First-principles data

0.50 ML O/W(110) in the (2×1) phase (3-fold hollow sites), MoCl5 adsorbed on a full inhibitor layer of butanethiol (bound by BuSH → C4H9S* + ½ H2; 5.3 per nm²), in-plane cell area 1.70 nm² by optB88-vdW//r2SCAN+rVV10 (remark: not checked against measurements; the adsorbed precursor is ionized, so this holds only at about one per cell) => adsorption energy for molecular (undissociated) adsorption, negative if favorable -1.37 eV
OH-terminated amorphous HfO₂ (6.7 OH nm⁻²), reaction [C2H3O2]* + HfCp(OMe)3 → OMe* + [C2H3O2]Hf(C5H5)(OMe)2* (HfCp(OMe)3 = (cyclopentadienyl)trimethoxohafnium) at a full inhibitor layer of acetic acid (bound by AcOH + OH* → C2H3O2* + H2O; 6.7 per nm²), less one molecule per cell,, in-plane cell area 1.19 nm² by rev-vdW-DF2//r2SCAN+rVV10 (remark: not checked against measurements; one patch of a glass that a learned potential made) => ΔEr for forming the adsorbed products from the non-interacting reactants -1.05 eV
α-cristobalite SiO2(101) with 4.9 single silanols per nm², tetrakis(ethylmethylamido)hafnium adsorbed, 1.63 nm² cell, gas at 10 Pa by transition-state theory on optB88-vdW//r2SCAN+rVV10 (remark: not checked against measurements) => common logarithm of the fraction of sites occupied by the intact molecule at equilibrium at 250 °C, disregarding reactions -2.9
clean TiN(100), reaction [C5H7O2]* + Mo(cht)(CO)3 → [C5H7O2]Mo(cht)(CO)2* + CO (Mo(cht)(CO)3 = tricarbonyl(cycloheptatriene)molybdenum) at a full inhibitor layer of acetylacetone (enol) (bound by Hacac → C5H7O2* + ½ H2; 3.4 per nm²), 10 Pa gas pressure, 1.78 nm² cell by transition-state theory on rev-vdW-DF2//r2SCAN+rVV10 (remark: not checked against measurements; from a constrained structure, not a true saddle; its electronic state is in doubt; with estimated vibrations) => base-10 logarithm of the unimolecular rate constant from the adsorbed state in s⁻¹ at 250 °C -41.1
clean Ru(0001), reaction Ru(tmm)(CO)3 → Ru(tmm)(CO)2* + CO* (Ru(tmm)(CO)3 = tricarbonyl(trimethylenemethane)ruthenium) at a full inhibitor layer of acetone (bound by acetone → C3H5O* + ½ H2; 4.4 per nm²), in-plane cell area 1.57 nm² by optB88-vdW//r2SCAN+rVV10 (remark: not checked against measurements; the inhibitors move aside, over an unknown barrier; the top may be a constrained point on the way into the layer) => TS energy relative to separated reactants -0.33 eV, ETS(inhibited) − ETS(uninhibited), each at its best site 2.82 eV
clean Cu(111), reaction Ta(NtBu)(NMe2)3 → Ta(NtBu)(NMe2)2* + NMe2* (Ta(NtBu)(NMe2)3 = (tert-butylimido)tris(dimethylamido)tantalum) at a full inhibitor layer of aniline (bound by aniline → C6H6N* + ½ H2; 5.4 per nm²), less one molecule per cell,, 10 Pa gas pressure, 1.48 nm² cell by transition-state theory on optB88-vdW//r2SCAN+rVV10 (remark: not checked against measurements; a surface atom is drawn up, over an unknown barrier; from a constrained structure, not a true saddle; the inhibitors move aside, over an unknown barrier; with estimated vibrations) => base-10 logarithm of the unimolecular rate constant from the adsorbed state in s⁻¹ at 250 °C -17.2